crystal & space group & method & shear modulus (Hill average) [GPa] & Young's modulus (Hill average) [GPa] & elastic constant C11 [GPa] & elastic constant C12 [GPa] & elastic constant C13 [GPa] & elastic constant C33 [GPa] \\
\hline
trigonal CaTc$_{2}$O$_{8}$ & P-3m1, trigonal & PET-OMat-S+D3(BJ) (machine-learned potential) & 17.37 & 41.85 & 74.33 & 14.17 & 12.55 & 21.65 \\